Computed values

We ran r2SCAN on Mg2Rh2In3 (C2/m) and found that its bulk modulus B0 is 82 GPa.

We ran r2SCAN on Pd4Al3 (R-3) and found that its Fermi-level DOS projected onto Pd 4d orbitals (per eV per Pd atom) is 0.25 and its Fermi-level DOS projected onto Al 3p orbitals (per eV per Al atom) is 0.34.

We ran r2SCAN on Sc8Se (P-62m) and found that its elastic stiffness constant C11 is 107 GPa, its elastic stiffness constant C12 is 41.3 GPa, its elastic stiffness constant C13 is 34.5 GPa, its elastic stiffness constant C33 is 119 GPa and its elastic stiffness constant C44 is 52.5 GPa.

We ran r²SCAN+rVV10 on Hg2AsF6 (C2/m) and found that its distance between the nearest arsenic and fluorine atoms is 1.74 Å and its nearest-neighbour spacing d(Hg–Hg) is 2.68 Å.